First-principles data

r²SCAN gives monoclinic Ba3CaP2Br2 in Cm, #8 an energy of formation of -1.81 eV/atom. r2SCAN+U gives triclinic Cu5FeO8 in P-1, #2 a net moment of 0.35 μB/atom. r²SCAN predicts that MgHfO3 in R3c has a volume of 11.4 Å³/atom. r2SCAN+rVV10 gives the (101) surface of Li2ZnGeTe4 in I-4 (remark: may be polar) a surface energy of 0.44 J/m2. r2SCAN+rVV10 predicts that tetragonal MgCd2ZnTe4 in I-4, #82 has a density of 5.23 g/cm³, an energy above competing phases of 7 meV/atom and a cohesive energy of 2.65 eV/atom. r²SCAN gives the (100) surface of La4Mg3O9 in Cc a surface energy of 0.92 J/m2. r²SCAN predicts that monoclinic Hf4BN3 in C2/m, #12 has a density of 13.08 g/cm³, an energy above competing phases of 19 meV/atom, a cohesive energy of 7.40 eV/atom and a states at Fermi level of 0.23 per eV per atom. r²SCAN gives the tetragonal Mg4PtCu (211) surface in I422, #97 a surface energy of 1.09 J/m2. r²SCAN predicts that Cu12PdO4(PO4)3 in Cm has a density of 5.40 g/cm³, an energy above competing phases of 167 meV/atom, a cohesive energy of 4.38 eV/atom and a states at Fermi level of 0.36 per eV per atom. r2SCAN+U ΔSCF, scaled to measurement gives orthorhombic LaScO3 in Pnma an estimated energy of Ce³⁺'s lowest 4f-5d absorption of 3.90 eV. LDA predicts that orthorhombic Zr6O2N in Pnnm, #58 has a calculated band gap of 0.00 eV. r²SCAN gives fergusonite LaNbO4 in C2/c a depth of the self-trapped electron's level of 1.70 eV, an electron self-trapping energy of 0.70 eV and a depth of the level of an electron self-trapped on Nb of 1.70 eV.